{"compound": "Ga substituting for one Si atom in the outermost atomic layer of Si-terminated NiSi2(111)", "method": "RPBE on rescaled rev-vdW-DF2 geometries", "remark": "the same calculation in rev-vdW-DF2 missed its lab check on pure metals", "reaction energy of Ga-for-Si substitution by GaH3 gas, with 3/2 H2(g) and solid Si as by-products [eV]": -1.44, "energy of segregation from the corresponding site 4.6 Å deep to this site (negative if favorable) [eV]": -0.10}
{"compound": "low-density a-InGaZnO4 model with ρ = 4.75 g·cm⁻³", "system": "metal atom (of those within 4 Å) whose 1s level changes most at an O vacancy (charge +2)", "method": "HSE06 ΔSCF on r²SCAN geometries", "remark": "not checked against measurements; a learned potential made the glass; some sites include a lasting rearrangement of the glass", "1σ width of the Ga 2p core-level shift (CLS) distribution for the 8 sites where that species is Ga [eV]": 0.57, "1σ width of the Zn 2p core-level shift (CLS) distribution for the 10 sites where that species is Zn [eV]": 0.55}
{"compound": "gas-phase reaction GeCl(NH2)3 → GeCl(NH2)2 + NH2", "method": "a collision-limit estimate on ωB97M(2)//PBE0-D3(BJ)", "remark": "not checked against measurements", "log10 of the upper-bound first-order rate constant (s⁻¹) in the high-pressure limit at 200 °C": -21.9, "log10 of the upper-bound first-order rate constant (s⁻¹) in the high-pressure limit at 300 °C": -14.8, "log10 of the upper-bound first-order rate constant (s⁻¹) in the high-pressure limit at 400 °C": -9.8}
{"compound": "outward diffusion of C at the Mo(110) surface", "system": "1.8 C atoms/nm², from its most stable site 2.15 to 4.3 Å deep to that up to 2.15 Å deep", "method": "RPBE on rescaled rev-vdW-DF2 geometries", "effective barrier for the overall process, ZPE not included [eV]": 1.48}
{"compound": "alpha-quartz SiO2", "space_group": "P3_221, no. 154", "system": "V(Si), spin-polarized, total moment 0 μB at charge state 0 and 1 μB at charge state -1, not the lowest-energy structure but a metastable one at charge state -1", "method": "HISS", "remark": "a lower electronic state was found; one charge is never the lowest (negative U); from an extrapolated curve; such values missed their lab check", "E_rel (q = -1, from the q = 0 geometry) [eV]": 5.02}
{"compound": "amorphous Si3N4 with 4.3 NH2 and 4.3 NH per nm²", "system": "surface Si atom (bonded to 3 N, and to N of the adsorbate; 1.4 Å below the adsorbate-free surface's top heavy atom) beside intact adsorbed Sn(NMe2)4, coverage 0.86 per nm²", "method": "HSE06 ΔSCF on r²SCAN+rVV10 geometries", "remark": "its lab check passed, but had no case like this; one small patch, and a learned potential made the glass; the surface is metastable, as it has a lower form; partly dissociated, with a bond stretched by over 18%; a bond of the surface opens", "Si 2p3/2 XPS binding energy referred to the vacuum level of the surface before adsorption and calibrated to a single measured peak [eV]": 106.20, "Si 2p3/2 core-level shift with respect to the substrate line [eV]": 0.93}
{"compound": "bare C54-phase TiSi2(001)", "system": "Mg atom (bonded to 7 C, and to 2 Si and Ti of the surface) of intact adsorbed MgCp2, surface concentration Γ = 0.64 nm⁻²", "method": "RPBE ΔSCF on r²SCAN+rVV10 geometries", "remark": "its lab check passed, but had no case like this; the thin slab distorts; the surface is metastable, as it has a lower form; partly dissociated, with a bond stretched by over 18%; its calibration, in a metal, may not carry over", "Mg 2p3/2 core-level binding energy relative to EF (calibrated against one experimental peak) [eV]": 50.75}
{"compound": "Ti(NH2)(HI)I3(ads) → Ti(NH2)I3(ads) + HI(ads) on mixed-terminated (N/Ti) TiN(100)", "method": "harmonic transition-state theory on RPBE//rev-vdW-DF2", "remark": "the path may rise further; only an estimate, as no saddle converged", "log10 of the reverse rate constant in s⁻¹ at 300 °C, per site at unit coverages": 1.9}
{"compound": "the reaction CH2C(CH2)OH* → CH2C(CH)OH* + H* on Ir(111)", "method": "harmonic transition-state theory on RPBE//rev-vdW-DF2", "log10 of the forward rate constant in s⁻¹ at 200 °C": 7.5, "log10 of the forward rate constant in s⁻¹ at 300 °C": 8.4, "log10 of the forward rate constant in s⁻¹ at 400 °C": 9.1, "log10 of the reverse rate constant in s⁻¹ at 300 °C, per site at unit coverages": 7.0}
{"compound": "nickel silicide (NiSi)", "space_group": "Pnma, no. 62", "system": "dissolved Ga, chemical potentials bounded by the elemental phases or spontaneous vacancy formation, competing compounds not considered", "method": "PBEsol on r²SCAN geometries", "remark": "the same calculation in r2SCAN missed its lab check; this route is in doubt", "equilibrium Ea for Si-vacancy-assisted diffusion from the ground-state site, Ni-rich [eV]": 2.56, "Q (V_Si mechanism, equilibrium, Si-rich, from the most stable site) [eV]": 3.74}
{"compound": "C(100) surface", "space_group": "Fd-3m, no. 227", "system": "slab thickness 19.6 Å, interlayer spacing at the cut 0.89 Å, surface reconstruction in a 2.52 × 5.03 Å² cell", "method": "r2SCAN", "remark": "may be a surface state", "energy to raise an electron from the highest filled state to the vacuum level [eV]": 5.86}
{"compound": "reaction RuCl4(g) + 2/3 Al(CH3)3(g) → Ru(s) + 2/3 AlCl3(g) + 2 CH3Cl(g)", "method": "rev-vdW-DF2", "remark": "this method missed its lab check, putting depositions too far uphill", "electronic contribution to the reaction energy [eV]": -3.57, "Gibbs reaction energy at 200 °C, all gases at 1 bar each [eV]": -3.91, "Gibbs reaction energy at 300 °C, all gases at 1 bar each [eV]": -3.99, "Gibbs reaction energy at 400 °C, all gases at 1 bar each [eV]": -4.06}
{"compound": "clean Si(111)-2×2 with adatoms", "system": "band of the umbrella of SnH3 bonded to Si (one mode per cell) at the reacting site after the step SnH4(g) → SnH3* + H* (at an adatom and the nearest rest atom (bare Si and bare Si)), cell area 1.5 nm²", "method": "rev-vdW-DF2", "remark": "the product may have lower forms", "vibrational frequency in the harmonic approximation [1/cm]": 623}
{"compound": "4H-SiC", "system": "Se(C), polytype 4H, site C_h, charge state 0", "method": "r2SCAN", "shortest Se–Si distance around Se (×3) [Å]": 2.24, "Se–Si bond-stretching stiffness for each of the 3 Si atoms closest to Se [eV/Å²]": 11.0, "Se–Si distance (4th nearest Si atom) [Å]": 2.47, "Se–Si stretching force constant for the 4th nearest Si atom [eV/Å²]": 3.0}
{"compound": "isolated neutral Ge–Rh atom pair", "system": "lowest electronic state found, relative to the separated-atom limit", "method": "scalar-relativistic LDA", "remark": "not checked against measurements", "interaction energy ΔE_int at 0.7 Å [eV]": 647.4, "interaction energy ΔE_int at 0.8 Å [eV]": 392.6, "interaction energy ΔE_int at 0.9 Å [eV]": 244.6, "interaction energy ΔE_int at 1 Å [eV]": 153.0, "interaction energy ΔE_int at 1.1 Å [eV]": 94.17, "interaction energy ΔE_int at 1.2 Å [eV]": 56.19}
{"compound": "polar orthorhombic (Pca21) HfO2 with Y on 6.25% of the cation sites and compensating vacancies on 1.56% of the O sites", "system": "(111) film at +3% biaxial strain, one quasi-random Hf30Y2O63 cell", "method": "PBEsol", "remark": "not checked against measurements", "cell parameter a [Å]": 5.305, "cell length b [Å]": 5.102, "lattice constant c [Å]": 5.115}
{"compound": "unsupported monoclinic θ-Al2O3(001) film (C2/m, 6 cation layers)", "system": "hkl for a 11.8 × 2.9 × 5.6 Å cell, 2×1 in-plane cell, +3 HF per face per 34 Å²", "method": "one-shot HSE06 on r²SCAN+rVV10 orbitals and geometries", "remark": "this method missed its lab check; some molecules are loosely bound and turn easily; sensitive to the arrangement of H; the k-mesh can miss a band edge", "bulk-referenced ionization potential (average of the two surfaces) [eV]": 9.35}
{"compound": "single In adatom on a free-standing pristine 1H-WSe2 monolayer", "system": "where the adatom comes to rest", "method": "r²SCAN+rVV10", "remark": "this method missed its lab check", "distance from the sheet's mid-plane [Å]": 3.89}
{"compound": "iridium silicide (IrSi)", "space_group": "Pnma, no. 62", "system": "slip by [010] on (101), spacing of the two atomic layers either side of the cut: 1.69 Å, lattice constants in the order b < a < c", "method": "r2SCAN", "remark": "not checked against measurements", "unstable stacking energy, atoms relaxed laterally as well as along the fault normal [mJ/m²]": 1055, "normalised shear displacement at the peak of the γ-line, relaxed laterally and along the normal": 0.5}
{"compound": "Hf0.5Zr0.5O2 (Pca2₁)", "system": "(111) film, εxx = εyy = +1%, single SQS cell (Hf16Zr16O64)", "method": "PBEsol", "remark": "not checked against measurements", "average clamped static dielectric constant": 25.3, "κ along the surface normal of the film (static, fixed strain)": 24.6, "tr(ε∞)/3": 5.33, "εa at fixed strain (static, long axis)": 21.9, "ε22(0), electronic plus ionic, at fixed strain": 28.1, "low-frequency dielectric constant along [001], the polar axis, at constant strain": 25.9}
{"compound": "single Cu adatom on 1 ML pseudomorphic Ni/Co(0001)", "method": "RPBE", "remark": "the same calculation in r2SCAN+rVV10 missed its lab check on metal adatoms; the added element's arrangement is assumed", "atomic adsorption energy with respect to the isolated atom (negative means binding) [eV]": -2.480}
{"compound": "t-HfO2:Nd (P42/nmc) with 6.25% Nd on the cation sublattice and 1.56% charge-compensating V_O on the O sublattice", "system": "lattice-matched to the polar phase's (001) plane under -2% biaxial strain, own minimum-energy orientation, cation disorder from a single Hf30Nd2O63 SQS", "method": "PBEsol", "remark": "the same calculation in r2SCAN+rVV10 missed its lab check; the tetragonal cell is distorted, and is tetragonal only on average", "average clamped static dielectric constant": 34.3, "static ε^S33 in the film frame, with the fourfold axis in the film plane": 36.9, "smallest principal static relative permittivity, strain-clamped": 24.0, "intermediate principal low-frequency dielectric constant at constant strain, ionic plus electronic": 32.6, "largest principal low-frequency dielectric constant, clamped (fixed strain)": 46.1}
{"compound": "Ag(111) surface carrying 10.4 adsorbed iodine atoms per nm², with no termination before adsorption", "system": "0.86 nm² surface cell", "method": "r²SCAN+rVV10", "remark": "a rebuilt layer, which a real surface needn't reach; from a provisional projection", "initial mean ICOHP of intact Ag–Ag backbonds, surface Ag later bonded to 1 added I [eV]": -0.61, "mean ICOHP of remaining silver–silver back bonds after the modification at surface Ag attached to 1 added I [eV]": -0.62}
{"compound": "gas-phase reaction Si(CH3)3(OCH3) + B(OH)(OSiH3)2 → Si(CH3)3(OB(OSiH3)2) + CH3OH", "system": "second reactant: a molecular model of boron's hydroxyl; surface modeled: silica", "method": "r²SCAN-D4//ωB97X-D3(BJ)", "remark": "not checked against measurements", "ΔH_rxn at 298 K [kJ/mol]": -9.5}